DFT results

| crystal | case | theory | remark | surface-normal component of the infrared intensity per cell [km/mol] |
|---|---|---|---|---|
| SiO2(101) (α-cristobalite, 4.9 single silanols/nm²) | band of the O-H stretch of hydrogen-bonded OH bonded to Si (one mode per cell) at the reacting site after the step O-SiMe3* + HfCl4 → O-HfCl3* + SiMe3Cl (earlier: SiMe3(NMe2) binds at O-H and loses NMe2 as HNMe2), A_cell = 1.6 nm² | rev-vdW-DF2 | not checked against measurements; the product may have lower forms | 120 |